gaseous RuCpH(CO)2, name: dicarbonyl(cyclopentadienyl)hydridoruthenium | ωB97X-D3(BJ) | ∠Cp–Ru–H 120 °